formula & symmetry & case & method & bulk modulus B [GPa] \\
\hline
B2 TiZn & Pm-3m, #221 & CsCl-type before relaxation & r²SCAN & 126 \\